Computed values

According to ωB97M-V//ωB97X-D3(BJ), gaseous Ti(NEt2)2 (name: bis(diethylamido)titanium) has a Ti(3d) character of the hole left by vertical ionisation of 54 %, a Ti(4s) character of the hole left by vertical ionisation of 38 % and an RMS radius of the orbital vacated by vertical ionization of 1.7 Å.

At the ωB97M-V//ωB97X-D3(BJ) level, gaseous TiOF (name: fluorooxotitanium) shows a Ti(3d) character of the hole left by vertical ionisation of 88 %, a proportion of the orbital vacated on vertical ionisation lying outside the occupied shells of the free atoms of 8 % and an RMS radius of the orbital vacated by vertical ionization of 1.1 Å.

At the ωB97M-V//ωB97X-D3(BJ) level, gaseous TiCl(NH2)2 (name: diamidochlorotitanium) shows a Ti(3d) character of the hole left by vertical ionisation of 79 %, a Ti(4s) character of the hole left by vertical ionisation of 13 %, a proportion of the orbital vacated on vertical ionisation lying outside the occupied shells of the free atoms of 5 % and an RMS radius of the orbital vacated by vertical ionization of 1.2 Å.

At the ωB97M-V//ωB97X-D3(BJ) level, gaseous TiI3 (name: titanium triiodide) shows a Ti(3d) character of the hole left by vertical ionisation of 84 %, a Ti(4s) character of the hole left by vertical ionisation of 8 %, a proportion of the orbital vacated on vertical ionisation lying outside the occupied shells of the free atoms of 6 % and an RMS radius of the orbital vacated by vertical ionization of 1.1 Å.